Computed values

At the r2SCAN level, the Mg-Pt-Ag compound MgPtAg in C2/m shows a states at the Fermi level per eV per atom of its element (Pt 5d) of 0.19 and a states at the Fermi level per eV per atom of its element (Ag 4d) of 0.045.

According to r2SCAN, Sc₆PSe₂S₃ in C2/m has an elastic constant (C44) of 75.9 GPa, an elastic constant (C55) of 73.1 GPa, an elastic constant (C66) of 58.0 GPa, an elastic constant (C15) of -18.8 GPa, an elastic constant (C25) of 19.4 GPa and an elastic constant (C35) of -0.5 GPa.